Simulation summary

r2SCAN+rVV10//rev-vdW-DF2 run on adsorbed Si2Cl6 on Si/Ti-terminated Ti5Si3(0001) (remark: the same calculation in rev-vdW-DF2 missed its lab check on binding energies; run without spin, with rev-vdW-DF2's change with spin added; the program warned about an electronic state; some starts fell apart, so it may be short-lived) finished: adsorption free energy in the harmonic approximation at 200 °C and 10 Pa = 0.19 eV, adsorption free energy in the harmonic approximation at 300 °C and 10 Pa = 0.46 eV, adsorption free energy in the harmonic approximation at 400 °C and 10 Pa = 0.72 eV
RPBE//rev-vdW-DF2 run on CH3CH2CHCH2 adsorbed on Ir(211) (remark: the same calculation in rev-vdW-DF2 missed its lab check on binding energies) finished: adsorption free energy in the harmonic approximation at 200 °C and 10 Pa = 0.28 eV, adsorption free energy in the harmonic approximation at 300 °C and 10 Pa = 0.55 eV, adsorption free energy in the harmonic approximation at 400 °C and 10 Pa = 0.82 eV
RPBE//rev-vdW-DF2 run on AlCp adsorbed on Al/Sc-terminated Al3Sc(111) (remark: the same calculation in rev-vdW-DF2 missed its lab check on binding energies) finished: adsorption free energy in the harmonic approximation at 200 °C and 10 Pa = -0.04 eV, adsorption free energy in the harmonic approximation at 300 °C and 10 Pa = 0.19 eV, adsorption free energy in the harmonic approximation at 400 °C and 10 Pa = 0.42 eV
rev-vdW-DF2 run on CH3NH2 adsorbed on Ru(10-11) (remark: this method missed its lab check on binding energies) finished: adsorption free energy in the harmonic approximation at 200 °C and 10 Pa = -0.19 eV, adsorption free energy in the harmonic approximation at 300 °C and 10 Pa = 0.05 eV, adsorption free energy in the harmonic approximation at 400 °C and 10 Pa = 0.29 eV
optB88-vdW//rev-vdW-DF2 run on SiBr3N(CH3)2 on Si-terminated C54-TiSi2(111) (remark: the same calculation in rev-vdW-DF2 missed its lab check on binding energies) finished: adsorption free energy in the harmonic approximation at 200 °C and 10 Pa = 0.58 eV, adsorption free energy in the harmonic approximation at 300 °C and 10 Pa = 0.86 eV, adsorption free energy in the harmonic approximation at 400 °C and 10 Pa = 1.15 eV
r2SCAN+rVV10//rev-vdW-DF2 run on CH4 adsorbed on Mo/Si-terminated tetragonal MoSi2(110) (remark: the same calculation in rev-vdW-DF2 missed its lab check on binding energies) finished: adsorption free energy in the harmonic approximation at 200 °C and 10 Pa = 0.62 eV, adsorption free energy in the harmonic approximation at 300 °C and 10 Pa = 0.80 eV, adsorption free energy in the harmonic approximation at 400 °C and 10 Pa = 0.98 eV
r2SCAN+rVV10//rev-vdW-DF2 run on cyclo-CH(SiI3)CHCHCHCH adsorption structure on NiSi(111) with Ni/Si surface termination (remark: the same calculation in rev-vdW-DF2 missed its lab check on binding energies) finished: adsorption free energy in the harmonic approximation at 200 °C and 10 Pa = -0.79 eV, adsorption free energy in the harmonic approximation at 300 °C and 10 Pa = -0.45 eV, adsorption free energy in the harmonic approximation at 400 °C and 10 Pa = -0.12 eV
r2SCAN+rVV10//rev-vdW-DF2 run on SiClI3 adsorbed on Si-terminated IrSi(011) (axes b < a < c) (remark: the same calculation in rev-vdW-DF2 missed its lab check on binding energies; some starts fell apart, so it may be short-lived) finished: adsorption free energy in the harmonic approximation at 200 °C and 10 Pa = 0.38 eV, adsorption free energy in the harmonic approximation at 300 °C and 10 Pa = 0.64 eV, adsorption free energy in the harmonic approximation at 400 °C and 10 Pa = 0.90 eV
r2SCAN+rVV10//rev-vdW-DF2 run on adsorbed CH3OH on Al/Ni-terminated NiAl(110) (remark: the same calculation in rev-vdW-DF2 missed its lab check on binding energies) finished: adsorption free energy in the harmonic approximation at 200 °C and 10 Pa = 0.35 eV, adsorption free energy in the harmonic approximation at 300 °C and 10 Pa = 0.58 eV, adsorption free energy in the harmonic approximation at 400 °C and 10 Pa = 0.80 eV
r2SCAN+rVV10//rev-vdW-DF2 run on NHNH/Cu(111) (remark: the same calculation in rev-vdW-DF2 missed its lab check on binding energies) finished: adsorption free energy in the harmonic approximation at 200 °C and 10 Pa = -0.10 eV, adsorption free energy in the harmonic approximation at 300 °C and 10 Pa = 0.15 eV, adsorption free energy in the harmonic approximation at 400 °C and 10 Pa = 0.39 eV
optB88-vdW//rev-vdW-DF2 run on MoOF2/Mo(321) (remark: the same calculation in rev-vdW-DF2 missed its lab check on binding energies; some starts fell apart, so it may be short-lived) finished: adsorption free energy in the harmonic approximation at 200 °C and 10 Pa = -3.95 eV, adsorption free energy in the harmonic approximation at 300 °C and 10 Pa = -3.65 eV, adsorption free energy in the harmonic approximation at 400 °C and 10 Pa = -3.35 eV
rev-vdW-DF2 run on cyclo[CH(SiH3)CHCHCHCH] adsorbed on Sc/Si-terminated ScSi(010) (axes c < a < b) (remark: this method missed its lab check on binding energies; the program warned about an electronic state) finished: adsorption free energy in the harmonic approximation at 200 °C and 10 Pa = -0.84 eV, adsorption free energy in the harmonic approximation at 300 °C and 10 Pa = -0.55 eV, adsorption free energy in the harmonic approximation at 400 °C and 10 Pa = -0.27 eV